formula	space group	case	theory	result
C2GaGeW4	P-6m2, no. 187	-	r²SCAN	formation energy per atom 0.1 eV per atom
C4HfTi2	Immm, no. 71	-	SCAN+rVV10	N(E) within ~0.2 eV of EF 0.280 states/eV per atom
Cd3SSnTe3	P3m1, no. 156	(11-20)-plane biaxial strain: +0.8%	HSE06	theoretical energy band gap 0.5 eV
Br4Cd2I4PbSn	P-1, no. 2	+2.25% (100) biaxial strain, out-of-plane dimension fixed	LDA	theoretical energy band gap 2.0 eV
CoF6Ga	R-3, no. 148	-	PET-OMat-S (machine-learned potential)	Voigt–Reuss–Hill shear modulus 34.33 GPa; E_VRH 76.93 GPa; single-crystal elastic constant C11 70.22 GPa; single-crystal elastic constant C12 -12.57 GPa; single-crystal elastic constant C13 32.20 GPa; single-crystal elastic constant C33 106.2 GPa
ordered In1.5Al0.5NAs	Pm, no. 6	-	LAK	N(E) within ~0.2 eV of EF 0.043 states/eV per atom
CuIn3RhY3Zn	P-62c, no. 190	-	MACE-MPA-0 (machine-learned potential)	softest optical mode frequency at q = 0 (negative if unstable) 57.62 1/cm
C2H8MnN2O4Te2	P21/c, no. 14	at 8 GPa	r²SCAN	orientationally averaged effective hole mass (harmonic average) 0.732 m_0; largest local magnetic moment (spin contribution) 4.229 Bohr magnetons
Al2CoCuRu2Ti2	P-4m2, no. 115	P-4m2 chemical order, 33% hetero-pairs	SOGGA	atomic volume 13 Å3/atom
Al6CoCu3	P3m1, no. 156	-	r²SCAN	incompressibility 127 GPa
As3Ca7O2	I4/mmm, no. 139	-	MACE-MPA-0 (machine-learned potential)	atomic volume 22 Å3/atom
C6Si3Ta2W	P3m1, no. 156	-	LAK	N(E) within ~0.4 eV of EF 0.226 states/eV per atom